{"formula": "trigonal TiInNaF6", "sg": "P312", "xc": "HISS", "remark": "doubtful", "conduction-band effective mass [m0]": 5.29}
{"formula": "triclinic ordered Al0.5Ga0.5PTe3Se", "sg": "P1", "xc": "DFT-r2SCAN", "conduction-band effective mass [m0]": 0.51}
{"formula": "Rb2SiH6", "sg": "Fm-3m", "xc": "DFT (LDA)", "conduction-band effective mass [m0]": 0.42}
{"formula": "tetragonal B2CSe", "sg": "I-42d", "xc": "DFT (LDA)", "conduction-band effective mass [m0]": 0.32}
{"formula": "orthorhombic Zr2Mg2SrO7", "sg": "Imm2", "xc": "r2SCAN+D3(BJ)", "conduction-band effective mass [m0]": 0.56}
{"formula": "tetragonal ZrIn2ZnN4", "sg": "I-4", "xc": "mTASK", "conduction-band effective mass [m0]": 0.41}
{"formula": "triclinic ordered NaCd0.5Zn1.5Al0.5Ga0.5Te4", "sg": "P1", "xc": "DFT-r2SCAN", "conduction-band effective mass [m0]": 0.16}
{"formula": "rhombohedral ordered LaAl0.5Ga0.5O3", "sg": "R-3", "xc": "DFT-r2SCAN", "conduction-band effective mass [m0]": 1.20}